Calculations on a (110)-oriented surface of tetragonal K$_2$NaNiF$_6$ (#139) (outermost layer a half layer of K, subsurface F) with r2SCAN+U yield a half the trace of the surface stress tensor (tensile positive) of -0.8 N/m.

With DFT-r2SCAN, we obtain for a (111)-oriented surface of cubic CmPt$_2$ (#227) (outermost layer a half layer of Pt, subsurface Cm) a half the trace of the surface stress tensor (tensile positive) of 1.9 N/m.

With r2SCAN+U, we obtain for a (11-20)-oriented surface of trigonal SrCoRuO$_6$ (#149) (outermost layer a half layer of O, subsurface a half layer of O and O) a half the trace of the surface stress tensor (tensile positive) of -0.9 N/m.

With DFT-r2SCAN, we obtain for the (100) surface of CaPdIn (Pnma) (ending in Ca over In) a half the trace of the surface stress tensor (tensile positive) of 0.9 N/m.

With DFT-r2SCAN, we obtain for a (101)-oriented surface of tetragonal SrCr$_2$As$_2$ (#139) (outermost layer a half layer of Sr, subsurface Cr) a half the trace of the surface stress tensor (tensile positive) of -0.1 N/m.

With r2SCAN+rVV10, we obtain for a (110)-oriented surface of chalcopyrite MgSnAs$_2$ (outermost layer MgSnAs$_2$, subsurface MgSnAs$_2$) a half the trace of the surface stress tensor (tensile positive) of 0.5 N/m.

With DFT-r2SCAN, we obtain for the (110) surface plane of FeCoGe4 (Cmmm) (outermost layer a half-occupied layer of Co, subsurface Ge) a half the trace of the surface stress tensor (tensile positive) of 0.1 N/m.

Calculations on a (101)-oriented surface of triclinic C$_{12}$H$_{12}$F$_4$O$_8$Zn (#2) (outermost layer H (out of HF), subsurface H, a half layer of H$_2$C$_2$O$_2$, F (out of HF) and H$_2$CF) with r2SCAN+rVV10 yield a half the trace of the surface stress tensor (tensile positive) of 0.2 N/m.

Calculations on the (100) surface of NbSiSb (P4/nmm) (ending in half a plane of NbSiSb over NbSiSb) with DFT-r2SCAN yield a half the trace of the surface stress tensor (tensile positive) of 1.3 N/m.

With DFT-r2SCAN, we obtain for a (013)-oriented surface of orthorhombic Ir$_3$B$_2$ (#74) (outermost layer a half layer of Ir, subsurface B) a half the trace of the surface stress tensor (tensile positive) of 3.5 N/m.

With r2SCAN+rVV10, we obtain for the (010) surface of C7H9Cl4Hg2NO (P-1) (ending in Hg over Cl) a half the trace of the surface stress tensor (tensile positive) of 0.2 N/m.

With r2SCAN+rVV10, we obtain for a (100)-oriented surface of orthorhombic SnBrCl (#62) (outermost layer Cl, subsurface Sn) a half the trace of the surface stress tensor (tensile positive) of 0.0 N/m.

Calculations on a (10-1)-oriented surface of monoclinic zinc bis(trifluoromethanesulfonyl)imide (#14) (outermost layer F (out of OF), subsurface F (out of NF), C, F, O, SF, O, N (out of NF), CF, O (out of OF), F, O, S, Zn, S, O, F, OF, CF, NF, C, O, F, SF, O, O, SF, F, O, C, NF, CF, OF and F) with r2SCAN+rVV10 yield a half the trace of the surface stress tensor (tensile positive) of -0.1 N/m.

Calculations on the (110) surface of diamond-cubic Ge (Fd-3m) (ending in half a plane of Ge over Ge) with DFT-r2SCAN yield a half the trace of the surface stress tensor (tensile positive) of 0.5 N/m.

Calculations on a (110)-oriented surface of cubic GdCu$_4$In (#216) (outermost layer a half layer of Cu, subsurface GdCu$_2$In) with DFT-r2SCAN yield a half the trace of the surface stress tensor (tensile positive) of 1.4 N/m.

Calculations on the (101) surface of BaFe2As2 (I4/mmm) (ending in half a plane of Ba over Fe) with DFT-r2SCAN yield a half the trace of the surface stress tensor (tensile positive) of 0.0 N/m.